{"formula": "CsCl-type PdLu", "sg": "Pm-3m", "xc": "r2SCAN, for the best-conducting or the mean polarisation", "energy of the first plasmon for the polarisation of highest conductivity or averaged over polarisations [eV]": 11.20}
{"formula": "ScPS4 (scandium thiophosphate)", "sg": "P-1", "xc": "DD-r2SCANH", "smallest vertical gap relative to the band gap Eg, both from DD-r2SCANH [eV]": 0.17}